Simulation summary

monoclinic HfO2 (space group P21/c), N on O's site next to interstitial Cu, charge +1, spin 1/2, on the O site with 3 Hf at a mean 2.08 Å, about C1 symmetry, nucleus: Cu with 1 N at 1.90 Å, 3 O at 1.94 to 1.95 Å and 2 Hf at 2.52 to 2.54 Å, part of the defect and with the most spin; r²SCAN on HSE06 geometries; Voronoi atomic spin population ρ: 0.510 electrons
4H-SiC, (Cl_C + Ga_Si) complex, 4H polytype, charge +1, spin 1/2, on the hexagonal site of C and the hexagonal site of Si, about Cs symmetry, nucleus: Si with 4 C at 1.88 to 1.90 Å and 1 Si at 2.63 Å, 2.63 Å from the atom with the most spin, mean of 2 alike; DD-PBE0 on HSE06 geometries; Voronoi atomic spin population ρ: 0.050 electrons